Crystal & Case & Theory & Remark & Result \\
\hline
InGaZnO4 in the amorphous phase & O atom (neighbours Zn at 2.04 Å (which has 4 O), In at 2.08 Å (5 O), Zn at 2.09 Å (4 O), In at 2.11 Å (5 O); 2.75 Å from the defect) at an O vacancy (charge 0; the missing O was bonded to 2 In and 1 Zn; nearest metals Zn at 1.7 Å, In at 1.8 Å, In at 2.2 Å, Zn at 2.7 Å and Zn at 3.1 Å), spectrum broadened by 1 eV, photon energies calibrated using the experimental ZnO peak & r²SCAN with a full core hole & not checked against measurements; a learned potential made the glass & O K-edge XAS peak cross-section (1st of 3 peaks) 0.58 Mb; O K-edge XAS peak cross-section (peak 2 of 3) 1.01 Mb; O K-edge XANES intensity at the top of peak 3 of 3 (as a cross section) 0.83 Mb \\
amorphous In-Ga-Zn oxide (In:Ga:Zn = 5:1:3) & O atom (of a hydroxyl; neighbours In at 2.18 Å (which has 6 O), Zn at 2.20 Å (6 O), In at 2.25 Å (6 O); H at 0.978 Å; 0.98 Å from the defect) at interstitial H (charge +1; as a hydroxyl; nearest metals In at 2.6 Å, Zn at 2.6 Å, In at 2.6 Å, In at 2.6 Å and In at 2.7 Å), 1 eV broadening, energy scale calibrated to ZnO's measured peak & LAK with a full core hole on r²SCAN geometries & not checked against measurements; a learned potential made the glass & O K-edge XAS peak cross-section (1st of 2 peaks) 1.34 Mb; O K-edge XAS peak cross-section (peak 2 of 2) 0.79 Mb \\
In2O3 in the amorphous phase & O atom (neighbours In at 2.09 Å (which has 6 O), In at 2.14 Å (5 O), In at 2.17 Å (6 O), In at 2.20 Å (5 O); 3.01 Å from the defect) at an O vacancy (charge 0; the missing O was bonded to 4 In; nearest metals In at 1.6 Å, In at 1.8 Å, In at 2.2 Å, In at 2.5 Å and In at 3.6 Å), spectrum broadened by 1 eV, photon energies calibrated using the experimental ZnO peak & r²SCAN with a full core hole & not checked against measurements; a learned potential made the glass & O K-edge XAS peak cross-section (1st of 3 peaks) 0.79 Mb; O K-edge XAS peak cross-section (peak 2 of 3) 0.94 Mb; O K-edge XANES intensity at the top of peak 3 of 3 (as a cross section) 0.33 Mb \\
amorphous 2:1:1 indium-gallium-zinc oxide & O atom (neighbours Ga at 1.97 Å (which has 4 O), In at 2.19 Å (5 O), In at 2.24 Å (6 O), In at 2.34 Å (6 O)), non-defective cell, melt-quench realization 2, spectrum broadened by 1 eV, photon energies calibrated using the experimental ZnO peak & r²SCAN with half a core hole & not checked against measurements; a learned potential made the glass & O K-edge XAS peak cross-section (1st of 3 peaks) 1.04 Mb; O K-edge XAS peak cross-section (peak 2 of 3) 1.27 Mb; O K-edge XANES intensity at the top of peak 3 of 3 (as a cross section) 0.52 Mb \\
amorphous 1:3:6 indium-gallium-zinc oxide & O atom (neighbours Zn at 1.89 Å (which has 4 O), Zn at 1.96 Å (4 O), In at 2.05 Å (6 O)), non-defective cell, melt-quench realization 4, spectrum broadened by 1 eV, photon energies calibrated using the experimental ZnO peak & LAK with a full core hole on r²SCAN geometries & not checked against measurements; a learned potential made the glass & O K-edge XAS peak cross-section (1st of 2 peaks) 0.97 Mb; O K-edge XAS peak cross-section (peak 2 of 2) 0.86 Mb \\
amorphous 2:2:1 indium-gallium-zinc oxide & O atom (neighbours Ga at 1.81 Å (which has 4 O), Ga at 1.92 Å (5 O), In at 2.18 Å (6 O)), non-defective cell, melt-quench realization 1, spectrum broadened by 1 eV, photon energies calibrated using the experimental ZnO peak & LAK with a full core hole on r²SCAN geometries & not checked against measurements; a learned potential made the glass & O K-edge XAS peak cross-section (1st of 3 peaks) 1.11 Mb; O K-edge XAS peak cross-section (peak 2 of 3) 0.58 Mb; O K-edge XANES intensity at the top of peak 3 of 3 (as a cross section) 0.37 Mb \\
amorphous In-Ga-Zn oxide (In:Ga:Zn = 2:1:2) & O atom (neighbours Ga at 1.83 Å (which has 4 O), Ga at 1.86 Å (3 O), Zn at 1.93 Å (4 O); 2.71 Å from the defect) at an O vacancy (charge 0; the missing O was bonded to 3 In and 1 Ga; nearest metals Ga at 1.8 Å, In at 2.0 Å, In at 2.4 Å, In at 2.5 Å and Ga at 3.5 Å), 1 eV broadening, energy scale calibrated to ZnO's measured peak & r²SCAN with half a core hole & not checked against measurements; a learned potential made the glass & O K-edge XAS peak cross-section (1st of 5 peaks) 0.97 Mb; O K-edge XAS peak cross-section (peak 2 of 5) 0.98 Mb; O K-edge XANES intensity at the top of peak 3 of 5 (as a cross section) 0.79 Mb; O K-edge absorption cross section at the 4th of 5 peaks 0.66 Mb; O K-edge absorption cross section at the 5th of 5 peaks 0.52 Mb \\
amorphous 1:3:2 indium-gallium-zinc oxide & O atom (neighbours Zn at 1.97 Å (which has 4 O), Zn at 2.00 Å (4 O), Zn at 2.07 Å (4 O), In at 2.09 Å (5 O)), non-defective cell, melt-quench realization 4, spectrum broadened by 1 eV, photon energies calibrated using the experimental ZnO peak & r²SCAN with a full core hole & not checked against measurements; a learned potential made the glass & O K-edge XAS peak cross-section (1st of 3 peaks) 0.97 Mb; O K-edge XAS peak cross-section (peak 2 of 3) 0.99 Mb; O K-edge XANES intensity at the top of peak 3 of 3 (as a cross section) 0.41 Mb \\
amorphous In-Ga-Zn oxide (In:Ga:Zn = 1:1:2) & O atom (neighbours Zn at 1.94 Å (which has 4 O), Zn at 1.97 Å (4 O), Zn at 1.99 Å (4 O), In at 2.25 Å (6 O)), defect-free, quenched sample 3, 1 eV broadening, energy scale calibrated to ZnO's measured peak & r²SCAN with a full core hole & not checked against measurements; a learned potential made the glass & O K-edge XAS peak cross-section (1st of 3 peaks) 0.94 Mb; O K-edge XAS peak cross-section (peak 2 of 3) 1.09 Mb; O K-edge XANES intensity at the top of peak 3 of 3 (as a cross section) 0.47 Mb \\
amorphous 4:2:3 indium-gallium-zinc oxide & O atom (neighbours Zn at 1.93 Å (which has 4 O), Zn at 1.96 Å (5 O), In at 2.12 Å (5 O), Zn at 2.32 Å (5 O)), non-defective cell, melt-quench realization 4, spectrum broadened by 1 eV, photon energies calibrated using the experimental ZnO peak & LAK with a full core hole on r²SCAN geometries & not checked against measurements; a learned potential made the glass & O K-edge XAS peak cross-section (1st of 4 peaks) 0.81 Mb; O K-edge XAS peak cross-section (peak 2 of 4) 0.98 Mb; O K-edge XANES intensity at the top of peak 3 of 4 (as a cross section) 0.69 Mb; O K-edge absorption cross section at the 4th of 4 peaks 0.56 Mb \\
a-InGaO (In:Ga = 1:1) & O atom (of a hydroxyl; neighbours In at 2.13 Å (which has 6 O), In at 2.13 Å (5 O); H at 0.982 Å; 0.98 Å from the defect) at interstitial H (charge +1; as a hydroxyl; nearest metals Ga at 2.4 Å, In at 2.7 Å, In at 2.8 Å, Ga at 3.1 Å and Ga at 3.3 Å), spectrum broadened by 1 eV, photon energies calibrated using the experimental ZnO peak & r²SCAN with half a core hole & not checked against measurements; a learned potential made the glass & O K-edge XAS peak cross-section (1st of 3 peaks) 0.65 Mb; O K-edge XAS peak cross-section (peak 2 of 3) 0.87 Mb; O K-edge XANES intensity at the top of peak 3 of 3 (as a cross section) 1.39 Mb \\
amorphous 10:1:1 indium-gallium-zinc oxide & O atom (neighbours In at 2.07 Å (which has 6 O), In at 2.12 Å (6 O), In at 2.21 Å (6 O), Zn at 2.30 Å (5 O)), non-defective cell, melt-quench realization 3, spectrum broadened by 1 eV, photon energies calibrated using the experimental ZnO peak & r²SCAN with half a core hole & not checked against measurements; a learned potential made the glass & O K-edge XAS peak cross-section (1st of 3 peaks) 1.18 Mb; O K-edge XAS peak cross-section (peak 2 of 3) 0.91 Mb; O K-edge XANES intensity at the top of peak 3 of 3 (as a cross section) 0.87 Mb \\
amorphous 3:1:2 indium-gallium-zinc oxide & O atom (neighbours In at 2.06 Å (which has 4 O), In at 2.07 Å (5 O), In at 2.17 Å (5 O); 2.08 Å from the defect) at an O vacancy (charge +2; the missing O was bonded to 2 In and 1 Ga; nearest metals In at 2.3 Å, In at 2.4 Å, Ga at 2.6 Å, Zn at 3.4 Å and Ga at 3.5 Å), spectrum broadened by 1 eV, photon energies calibrated using the experimental ZnO peak & LAK with a full core hole on r²SCAN geometries & not checked against measurements; a learned potential made the glass & O K-edge XAS peak cross-section (1st of 2 peaks) 0.84 Mb; O K-edge XAS peak cross-section (peak 2 of 2) 0.65 Mb \\
amorphous 1:1:4 indium-gallium-zinc oxide & O atom (neighbours Ga at 1.86 Å (which has 4 O), Zn at 1.93 Å (4 O), In at 2.28 Å (5 O), In at 2.63 Å (4 O); 2.73 Å from the defect) at an O vacancy (charge 0; the missing O was bonded to 2 In and 2 Zn; nearest metals In at 1.8 Å, In at 2.2 Å, Zn at 2.4 Å, Zn at 3.0 Å and Zn at 3.4 Å), spectrum broadened by 1 eV, photon energies calibrated using the experimental ZnO peak & r²SCAN with half a core hole & not checked against measurements; a learned potential made the glass; it may ionize in a larger cell & O K-edge XAS peak cross-section (1st of 2 peaks) 1.37 Mb; O K-edge XAS peak cross-section (peak 2 of 2) 0.45 Mb \\
a-InZnO (In:Zn = 1:1) & O atom (neighbours In at 2.05 Å (which has 5 O), In at 2.09 Å (5 O), In at 2.18 Å (6 O); 2.54 Å from the defect) at an O vacancy (charge 0; the missing O was bonded to 4 In; nearest metals In at 1.9 Å, In at 2.1 Å, In at 2.2 Å, In at 2.4 Å and Zn at 3.5 Å), spectrum broadened by 1 eV, photon energies calibrated using the experimental ZnO peak & r²SCAN with half a core hole & not checked against measurements; a learned potential made the glass; it may ionize in a larger cell & O K-edge XAS peak cross-section (1st of 3 peaks) 0.92 Mb; O K-edge XAS peak cross-section (peak 2 of 3) 0.97 Mb; O K-edge XANES intensity at the top of peak 3 of 3 (as a cross section) 0.43 Mb \\
a-InZnO (In:Zn = 1:3) & O atom (neighbours Zn at 1.99 Å (which has 5 O), Zn at 2.04 Å (4 O), Zn at 2.08 Å (4 O), In at 2.19 Å (6 O)), non-defective cell, melt-quench realization 4, spectrum broadened by 1 eV, photon energies calibrated using the experimental ZnO peak & r²SCAN with half a core hole & not checked against measurements; a learned potential made the glass & O K-edge XAS peak cross-section (1st of 3 peaks) 0.96 Mb; O K-edge XAS peak cross-section (peak 2 of 3) 1.03 Mb; O K-edge XANES intensity at the top of peak 3 of 3 (as a cross section) 0.60 Mb \\
amorphous Ga2O3 & O atom (of a hydroxyl; neighbours Ga at 1.94 Å (which has 5 O), Ga at 1.97 Å (5 O); H at 0.968 Å; 0.97 Å from the defect) at interstitial H (charge +1; as a hydroxyl; nearest metals Ga at 2.4 Å, Ga at 2.5 Å, Ga at 3.0 Å, Ga at 3.3 Å and Ga at 3.4 Å), 1 eV broadening, energy scale calibrated to ZnO's measured peak & LAK with a full core hole on r²SCAN geometries & not checked against measurements; a learned potential made the glass & X-ray absorption cross section at the single peak of the oxygen K edge 1.46 Mb \\
amorphous In-Ga oxide (In:Ga = 3:1) & O atom (neighbours In at 2.13 Å (which has 5 O), In at 2.16 Å (6 O), In at 2.22 Å (5 O), In at 2.31 Å (6 O)), defect-free, quenched sample 3, 1 eV broadening, energy scale calibrated to ZnO's measured peak & r²SCAN with a full core hole & not checked against measurements; a learned potential made the glass & O K-edge XAS peak cross-section (1st of 4 peaks) 1.48 Mb; O K-edge XAS peak cross-section (peak 2 of 4) 0.50 Mb; O K-edge XANES intensity at the top of peak 3 of 4 (as a cross section) 0.66 Mb; O K-edge absorption cross section at the 4th of 4 peaks 0.38 Mb \\
amorphous 1:2:1 indium-gallium-zinc oxide & O atom (neighbours Zn at 1.87 Å (which has 3 O), Ga at 1.88 Å (5 O), Zn at 2.09 Å (4 O), In at 2.36 Å (6 O); 2.41 Å from the defect) at an O vacancy (charge +2; the missing O was bonded to 1 Ga and 3 Zn; nearest metals Zn at 2.2 Å, Zn at 2.4 Å, Ga at 2.7 Å, Zn at 2.9 Å and In at 3.5 Å), spectrum broadened by 1 eV, photon energies calibrated using the experimental ZnO peak & r²SCAN with a full core hole & not checked against measurements; a learned potential made the glass & O K-edge XAS peak cross-section (1st of 3 peaks) 1.04 Mb; O K-edge XAS peak cross-section (peak 2 of 3) 0.70 Mb; O K-edge XANES intensity at the top of peak 3 of 3 (as a cross section) 0.50 Mb \\